Simulation summary

breaking of the Ga-N bond in a cluster model of GaN, GaCl2(H2O)-NHGa(OH)2(H2O), by HF with H3O⁺ participation in the aqueous phase, reactants plus 3 explicit H2O, preformed etchant complex conc. 1 M, incoming group attaches to the metal first
functional: ωB97M-V/C-PCM//B3LYP-D4
remark: this method missed its lab check; includes the metal's uptake of water; the metal may hold too few waters; forms with a further bridge, which can be much lower, were left out
relative Gibbs energy of the pre-reactive complex (25 °C, separated reactants as zero): -44.3 kJ/mol
ΔG_TS1 relative to the sum of the isolated reactants (Ga–F bond making, T = 25 °C): -40.6 kJ/mol
ΔG(separated reactants → intermediate) at 25 °C, with the bond still intact and a new ligand other than water on the metal: -46.3 kJ/mol
relative free energy of TS2 at 25 °C (Ga-N cleavage, separated reactants taken as zero): 5.3 kJ/mol
ΔGPC relative to isolated reactants (T = 25 °C): -79.6 kJ/mol

HfSiO4 (space group I41/amd), Al on Si's site next to F on O's site, charge -1, spin 1/2, about Cs symmetry, nucleus: Al with 3 O at 1.70 Å and 1 F at 1.74 Å, part of the defect, 3.84 Å from the atom with the most spin
functional: r²SCAN on HSE06 geometries
remark: this charge is never the stable one
²⁷Al nuclear quadrupole coupling constant (NQCC): 14.7 MHz
spin-up minus spin-down electron count in the atom's Voronoi cell: 0.001 electrons

hydroxylated anatase TiO2(001), with 4.7 terminal OH per nm², surface O atom (bonded to Ti, and to Al of the adsorbate; 0.1 Å below the adsorbate-free surface's top heavy atom) beside the adsorbed product of the step O-H* + AlMe2(OiPr) → O-AlMe(OiPr)* + CH4, coverage 0.78 per nm²
functional: r²SCAN on r²SCAN+rVV10 geometries
remark: the real surface's full reconstruction is left out; the product may have lower forms
ground-state QTAIM charge of O: -1.25 e
net Bader charge of the core-ionized oxygen atom, core-hole charge included: -0.76 e

wurtzite AlN, Ti(Al)–Sc(Al) center, charge 0, spin 1/2, about Cs symmetry, nucleus: Al with 4 N at 1.85 to 1.90 Å, 3.19 Å from the atom with the most spin, mean of 2 alike
functional: r²SCAN on HSE06 geometries
remark: the isotropic part lacks core polarization
²⁷Al Fermi contact coupling A_iso: 4.86 MHz
²⁷Al dipolar hyperfine coupling b (A∥ = a_iso + 2b): 0.76 MHz

gaseous RhCp(CO)(NCMe), name: (acetonitrile)(carbonyl)(cyclopentadienyl)rhodium
functional: ωB97M-V//ωB97X-D3(BJ)
remark: not checked against measurements; the ion may have a lower form
adiabatic electron affinity including structural rearrangement of the anion: 0.54 eV

layered hexagonal phase of Al0.67Sc0.33N containing calcium at 8.33% and hafnium at 8.33% of the cation sites, constrained to stay flat, zero stress, one Al24Sc16Hf4Ca4N48 special quasirandom structure (SQS)
functional: r2SCAN
remark: not checked against measurements
energy difference from the wurtzite phase, E − E_wurtzite: 61.5 meV per formula unit

aqueous cleavage of the Si-O bond of Si(CH3)3-OH (a cluster model of a low-k organosilicate) by OH⁻, associative pathway, 3 additional explicit waters, etchant concentration 1 mol/L
functional: ωB97M-V/SMD//B3LYP-D4
remark: this method missed its lab check; the change with temperature is unreliable
ΔG‡ at 80 °C (maximum rise in G from the reactants or any prior minimum): 86.2 kJ/mol
log10 of the Eyring rate constant per bond (s⁻¹) at 80 °C and 1 M etchant: 0.1

the second transition state in the aqueous oxidation of the Al-P bond of Al(OH)2(H2O)-PH2 (a cluster model of AlP) by H2O2, 3 further explicit waters, etchant at 1 mol/L, multistep oxidation; at this point: Al-O forms
functional: B3LYP-D4/C-PCM
Al-P bond distance (bond to the leaving group): 2.499 Å
magnitude of the imaginary frequency ν‡: 80 cm⁻¹
Al···O distance for the bond being formed: 2.747 Å
angle between the forming bond and the leaving-group bond: 173 deg

Si(100)-(2×1), with one H on each dimer atom, band of the symmetric C-H stretch of CH3 bonded to O (one mode per cell) at the reacting site after the step Si-H* + Hf(MeCp)2Me(OMe) → Si-Hf(MeCp)2(OMe)* + CH4, 1.2 nm² cell
functional: PBEsol
remark: not checked against measurements; the product may have lower forms; rough, from few k-points
infrared band strength per cell, summed over the two in-plane axes: 120 km/mol

rhombohedral LaAlO3 (space group R-3c), interstitial H next to interstitial H, charge +2, Ci symmetry, local vibrational mode: the 2nd highest of 5, shared by the defect's H and H
functional: r2SCAN
isotope shift of the harmonic frequency on replacing both H atoms of the defect with D: -925.1 cm⁻¹
harmonic isotopic frequency ratio ω_H/ωD (D substituted at both H sites of the defect): 1.374

molybdenite (MoS2) (space group P63/mmc, No. 194), O(S)–N(S) center, 2H polytype, at the measured lattice, charge -1, C3v symmetry, local vibrational mode: the 2nd highest of 3, 2-fold degenerate
functional: HSE06
vibrational frequency in the harmonic approximation: 552 cm⁻¹

amorphous In-Ga-Zn oxide (In:Ga:Zn = 1:2:1), In atom (with a share of the trapped electrons; neighbours O at 2.14, 2.22, 2.27, 2.42 and 2.45 Å; nearest metal Zn at 3.02 Å; 3.4 Å from the defect) at an O vacancy holding one H (charge -1; as H on metal; the missing O was bonded to 2 In, 1 Ga and 1 Zn; nearest metals Zn at 1.9 Å, In at 2.3 Å, In at 2.3 Å, Ga at 2.5 Å and In at 3.4 Å)
functional: HSE06 on r²SCAN geometries
remark: such values missed their lab check, which had only other elements; a learned potential made the glass; it may ionize in a larger cell; metals trap two of the electrons, and in HSE06 such forms are almost never as stable as charge +1; the sign means little, as η is near 1
¹¹⁵In nuclear quadrupole coupling constant (C_Q): 184 MHz
quadrupolar asymmetry parameter ηQ: 0.91